DFT results

Compound  Symmetry  System  Functional  Result
tetragonal Sc₄RhCu₃  #123  -  r²SCAN  density of states within about 0.2 eV of the Fermi energy 0.676 states/eV per atom; shear modulus (VRH average) 39.62 GPa; E_Hill 105.7 GPa; elastic constant C11 142.9 GPa; elastic constant C12 94.60 GPa; elastic constant C13 82.99 GPa
monoclinic SrNiCuAu  #6  ε_biax = -0.5% in the (100) plane  HSE06  density of states within about 0.2 eV of the Fermi energy 0.277 states/eV per atom
tetragonal Fe₇Pt  #139  -  N12  density of states within about 0.2 eV of the Fermi energy 0.730 states/eV per atom; spin polarisation in the vicinity of the Fermi level -24.38 %; highest spin moment of any atom 2.572 μB
orthorhombic Ta₃NbC₄  #42  keeping the NbW₃C₄ lattice  rMS-RPBEl  density of states within about 0.2 eV of the Fermi energy 0.718 states/eV per atom